Calculated properties

Q: What does r2SCAN give for N6Na3PaPu2 (C2/m)?
A: The volume per atom is 15.0 A^3/atom.

Q: What does r2SCAN give for AgO4Ru (P-1)?
A: The largest sphere-integrated spin magnetisation is 0.57 μ_B.

In experiments on (NH4)(N3) (Pmna), the formation enthalpy is 27.6 kcal/mol (solid, single crystal, 298 K).
Task: estimate the r2SCAN+rVV10 result for (NH4)(N3) (Pmna).
Answer: E_f -0.08 eV atom⁻¹

Q: What does r2SCAN give for Ca8PtIn2 (C2/m)?
A: The hyperbolic spectral bandwidth Δ(ħω) is 0.00 eV and the average interband ε₂ between 800 and 2500 nm is 30.

Task: estimate the r2SCAN result for Ag2AuSn2 (P-1).
Answer: elastic constant C45 -0.1 GPa, elastic constant C46 -0.1 GPa and elastic constant C56 -0.2 GPa

Q: What does r2SCAN give for Ca2Cu2Al (Immm)?
A: The volume per atom is 21.1 A^3/atom.

Task: estimate the r2SCAN shifted to the HSE06 gap result for KSn (I41/acd).
Answer: theoretical absorption edge offset above Eg 0.28 eV, threshold energy for direct absorption of 10 per micrometer 1.74 eV, direct optical absorption coefficient α at λ = 589 nm 52 per μm and limiting efficiency of a 0.5-micrometre-thick solar cell based on the direct absorption spectrum 25.7 %

Q: What does r2SCAN give for AgZn2BO4 (I-42m)?
A: The DOS effective mass md* of the conduction band is 0.31 m₀, the effective density of states in the conduction band at 300 K is 4.3e+18 cm⁻³, the energy difference between the first and second conduction bands is 4.78 eV, the effective hole mass is 1.6 m₀, the hole DOS mass mdh is 5.1 m₀ and the NV (300 K) is 2.9e+20 cm⁻³.

Task: estimate the r2SCAN+rVV10 result for ordered Na1.5Li0.5ThSe3 (C2/m).
Answer: splitting of the top two valence bands 0.00 eV

Q: What does r2SCAN+rVV10 give for SSeSn (C2/m)?
A: The Sn 5s electron count per atom (filled states) is 1.2, the centroid of the occupied Sn 5s PDOS (E_VBM = 0) is -7.63 eV, the Sn 5p electron count per atom (filled states) is 2.0, the Se 4p electron count per atom (filled states) is 4.4, the centroid of the occupied Se 4p PDOS (E_VBM = 0) is -1.93 eV and the S 3p electron count per atom (filled states) is 4.6.

Task: estimate the r2SCAN result for PdInSb (F-43m).
Answer: Pd 4d partial density of states at the Fermi level per eV per Pd atom 0.21, In 5s partial density of states at the Fermi level per eV per In atom 0.16, In 5p partial density of states at the Fermi level per eV per In atom 0.15, Sb 5s partial density of states at the Fermi level per eV per Sb atom 0.058 and Sb 5p partial density of states at the Fermi level per eV per Sb atom 0.34

Task: estimate the r2SCAN result for La3Ru2Ga2 (P21/m).
Answer: La 5d partial density of states at the Fermi level per eV per La atom 0.62, La 4f partial density of states at the Fermi level per eV per La atom 0.090, Ru 4d partial density of states at the Fermi level per eV per Ru atom 0.68, Ga 4s partial density of states at the Fermi level per eV per Ga atom 0.047 and Ga 4p partial density of states at the Fermi level per eV per Ga atom 0.62

Task: estimate the r2SCAN result for O6Ra2SbTl (Fm-3m).
Answer: absorption cross section per unit volume of a small sphere in water from 400 to 700 nm 4.8 μm²/μm³ and absorption cross section per unit volume of a small sphere in water from 700 to 1350 nm 3.1 μm²/μm³

Q: What does r2SCAN+rVV10 shifted to the HSE06 gap give for BrO2STl (Pmmn)?
A: The theoretical absorption edge offset above Eg is 0.03 eV, the threshold energy for direct absorption of 10 per micrometer is 2.68 eV, the direct optical absorption coefficient α at λ = 589 nm is 0.00 per μm and the limiting efficiency of a 0.5-micrometre-thick solar cell based on the direct absorption spectrum is 9.1 %.

Q: What does r2SCAN give for AlAuPd4 (C2/m)?
A: The E_f is -0.44 eV atom⁻¹.

Q: What does r2SCAN+rVV10 give for Bi6CaSc5 (C2/m)?
A: The average interband ε₂ between 800 and 2500 nm is 15.